Calculated properties

According to DFT (LDA), orthorhombic Hf3NiIr2Cu3Al3 (Imm2) has a density of states within about 0.4 eV of the Fermi energy of 0.509 states/eV per atom.

According to DFT (PBEsol), orthorhombic CoCuZnAl (Cmm2) (remark: doubtful: it relaxed to a cell whose proportions differ from the given one's by over 8%) has a density of states within about 0.4 eV of the Fermi energy of 0.454 states/eV per atom, a spin polarisation near the Fermi level of 1.41 %, a frequency of the highest optical mode at Γ in the computed cell of 356.6 cm⁻¹ and a largest local magnetic moment (spin contribution) of 0.097 μB.

At the hybrid DFT (HSE06) level, trigonal GeSi5C5Sn (P3m1) shows a density of states within about 0.4 eV of the Fermi energy of 0.093 states/eV per atom.

At the hybrid DFT (HSE06) level, orthorhombic Nb4Au (Fmmm) shows a density of states within about 0.4 eV of the Fermi energy of 0.745 states/eV per atom.

According to HISS, monoclinic Y2ScPt6Pd3 (C2/m) has a density of states within about 0.4 eV of the Fermi energy of 0.407 states/eV per atom.

According to vdW-DF-cx, omega-phase niobium metal has a density of states within about 0.4 eV of the Fermi energy of 0.998 states/eV per atom and a frequency of the highest optical mode at Γ in the computed cell of 253.8 cm⁻¹.

At the SCAN+rVV10 level, rhombohedral Au3O2 (R-3m) shows a density of states within about 0.4 eV of the Fermi energy of 0.367 states/eV per atom.

According to DFT (PBEsol), ZnBeAsH (P3m1) has a density of states within about 0.4 eV of the Fermi energy of 0.182 states/eV per atom and a frequency of the highest optical mode at Γ in the computed cell of 1587 cm⁻¹.

At the hybrid DFT (HSE06) level, cubic Sr4Au4BiSb3 (P-43m) shows a density of states within about 0.4 eV of the Fermi energy of 0.038 states/eV per atom.

At the TM level, cubic Ba3InN (Pm-3m) shows a density of states within about 0.4 eV of the Fermi energy of 1.266 states/eV per atom.

According to DFT (PBEsol), monoclinic NiTe5 (P2/m) has a density of states within about 0.4 eV of the Fermi energy of 0.475 states/eV per atom and a frequency of the highest optical mode at Γ in the computed cell of 224.6 cm⁻¹.

According to DFT (r2SCAN), trigonal Nb5WC3N3 (P3m1) has a density of states within about 0.4 eV of the Fermi energy of 0.346 states/eV per atom.

According to DFT (PBEsol), Heusler NbRu2Ga (Fm-3m) has a density of states within about 0.4 eV of the Fermi energy of 0.124 states/eV per atom.

At the DFT (r2SCAN) level, tetragonal NbIr2Pt (P4/mmm) shows a density of states within about 0.4 eV of the Fermi energy of 0.526 states/eV per atom, a frequency of the highest optical mode at Γ in the computed cell of 196.9 cm⁻¹ and a mixing enthalpy with respect to Pm-3m NbIr3 and Pm-3m NbPt3 of 6.513 meV per atom.

At the hybrid DFT (HSE06) level, monoclinic Ir2Cu2Pd (C2/m) shows a density of states within about 0.4 eV of the Fermi energy of 0.537 states/eV per atom, a frequency of the highest optical mode at Γ in the computed cell of 250.8 cm⁻¹ and a mixing enthalpy with respect to R-3m Ir2Pd3 and R-3m Ir2Cu3 of -52.92 meV per atom.

According to HSE12s, tetragonal ordered Sc4ZrZn0.5Hg0.5 (I4/mmm) has a density of states within about 0.4 eV of the Fermi energy of 1.026 states/eV per atom.

At the hybrid DFT (HSE06) level, tetragonal Zr8FeNi3 (P422) shows a density of states within about 0.4 eV of the Fermi energy of 0.742 states/eV per atom, a frequency of the highest optical mode at Γ in the computed cell of 228.9 cm⁻¹ and a mixing enthalpy with respect to I4/mcm Zr2Ni and I4/mcm Zr2Fe of 13.09 meV per atom.

According to hybrid DFT (HSE06), monoclinic SrTaP2O8 (C2/m) (lattice parameters set to SrVP2O8 values) has a density of states within about 0.4 eV of the Fermi energy of 0.170 states/eV per atom.

According to HISS, orthorhombic WReSSe3 (Pmn2_1) has a density of states within about 0.4 eV of the Fermi energy of 0.290 states/eV per atom.

At the DFT (r2SCAN) level, CsCl-type MgSc shows a density of states within about 0.4 eV of the Fermi energy of 0.998 states/eV per atom.

According to r2SCAN-L, monoclinic Pt3GeSe4Te4 (Cm) has a density of states within about 0.4 eV of the Fermi energy of 0.330 states/eV per atom.

At the r2SCAN+rVV10 level, orthorhombic Ca3Cu2O5 (Immm) shows a density of states within about 0.4 eV of the Fermi energy of 0.187 states/eV per atom.

At the MGGAC level, monoclinic Sc6Sb2PS3 (C2/m) shows a density of states within about 0.4 eV of the Fermi energy of 0.401 states/eV per atom.

At the DFT (r2SCAN) level, Sc4Bi2AsTe (Cmmm) shows a density of states within about 0.4 eV of the Fermi energy of 0.390 states/eV per atom, a frequency of the highest optical mode at Γ in the computed cell of 253.5 cm⁻¹ and a mixing enthalpy with respect to Cmmm Sc4Bi3Te and Cmmm Sc4As3Te of 15.29 meV per atom.

At the DFT (LDA) level, rhombohedral bismuth (R-3m) (remark: doubtful) shows a density of states within about 0.4 eV of the Fermi energy of 0.249 states/eV per atom.

At the DFT (LDA) level, orthorhombic IrRuPt2O8 (Immm) shows a density of states within about 0.4 eV of the Fermi energy of 0.563 states/eV per atom, a spin polarisation near the Fermi level of 1.59 % and a largest local magnetic moment (spin contribution) of 0.143 μB.

At the DFT (r2SCAN) level, La3Zn2Ga (P4/mmm) shows a density of states within about 0.4 eV of the Fermi energy of 0.880 states/eV per atom.

According to hybrid DFT (HSE06), tetragonal Ba2SrLa3Ca6 (I4mm) (biaxially strained by -1.5% in the (110) plane) has a density of states within about 0.4 eV of the Fermi energy of 1.163 states/eV per atom, an elastic strain energy of 1.487 meV per atom and a mean in-plane stress (negative in compression) of -0.327 GPa.

According to DFT (r2SCAN), cubic ordered Ba0.5Sr0.5FeO3 (Fm-3m) has a density of states within about 0.4 eV of the Fermi energy of 0.156 states/eV per atom, a spin polarisation near the Fermi level of 26.42 %, a frequency of the highest optical mode at Γ in the computed cell of 482.8 cm⁻¹, a largest local magnetic moment (spin contribution) of 3.374 μB and a mixing enthalpy with respect to Pm-3m BaFeO3 and Pm-3m SrFeO3 of 10.48 meV per atom.

According to vdW-DF3-opt1, PbSn2HgTe4 (P2/m) has a density of states within about 0.4 eV of the Fermi energy of 0.360 states/eV per atom.

When Mn2N (orthorhombic, Pbcn) is measured, the ordered moment is 1.6 μB (for Mn, 120 K). At the hybrid DFT (HSE06) level, orthorhombic dimanganese nitride (Pnnm) (remark: doubtful: it relaxed to a cell whose proportions differ from the given one's by over 8%) shows a density of states within about 0.4 eV of the Fermi energy of 0.139 states/eV per atom, a spin polarisation near the Fermi level of -25.66 % and a largest local magnetic moment (spin contribution) of 4.095 μB.

According to DFT (PBEsol), rhombohedral Mg3Pb4S7 (R-3m) has a density of states within about 0.4 eV of the Fermi energy of 0.044 states/eV per atom, a G_VRH of 34.40 GPa, an E_Hill of 87.79 GPa, a c11 of 98.38 GPa, a c12 of 40.92 GPa and a c13 of 49.75 GPa.